Sr2Pd2Ag [C2/m] was studied in r2SCAN+rVV10, where its volume equals 24.0 Å³ per atom. Within PET-OMAD-S (machine-learned potential), Sc2CuAsS2 [I-4m2] (remark: without LO-TO splitting) is found to have a highest zone-center phonon frequency of 360 cm⁻¹. SbLaO3 [R3m] was studied in HISS, where its calculated band gap equals 5.25 eV. Ag2MgSrSi2 [P-3m1] was studied in PBEsol, where its volume equals 20.1 Å³ per atom. AlGa2N2P [P3m1] was studied in LAK (remark: doubtful: it includes the strain energy of another functional's geometry), where its formation energy equals -0.57 eV per atom. Within r2SCAN+D3(BJ)+SOC, GaAlAg2S2Te2 [P1] is found to have a calculated band gap of 1.49 eV. Within PET-OMAD-S (machine-learned potential), ZnHg2PbTe4 [R3m] is found to have a formation energy of -0.17 eV per atom. Within r2SCAN+D3(BJ), AsSeBr [P21/m] is found to have a mean distance from the Br site to its 3 nearest neighbours of 2.896 Å. Within PET-OMAD-S (machine-learned potential), NbAu3Se3Te [R3m] is found to have an elastic constant C44 of 18.12 GPa, a Poisson's ratio (Hill average) of 0.305, a longitudinal speed of sound in a polycrystal of 2.451 km/s, a transverse speed of sound in a polycrystal of 1.298 km/s and an elastic Debye temperature of 142.3 K. InCu4Sc [F-43m] (+2.4% uniaxial strain along [001]) was studied in r²SCAN, where its volume equals 14.5 Å³ per atom. Within HSE06, Na2CsNbO4 [I-42m] is found to have a volume of 18.2 Å³ per atom. Within MACE-MPA-0 (machine-learned potential), Cu2Pt2AsPS4 [Cm] (at 12 GPa) is found to have a volume of 16.0 Å³ per atom. Within r²SCAN, Bi2AgPO6 [P2/m] is found to have a volume of 14.2 Å³ per atom. Within HSE06, In2SrBaN2 [Imma] is found to have a volume of 22.4 Å³ per atom. Within HSE06, HgNa3F6 [R3] (remark: doubtful: the average over energy may be far from the value at the Fermi level itself, and can even change the other way) is found to have a density of states within about 0.2 eV of the Fermi level of 0.944 states/eV per atom. Within PBEsol+D3(BJ), Ca3Na3AsSb2 [P-62m] is found to have a formation energy of -0.85 eV per atom.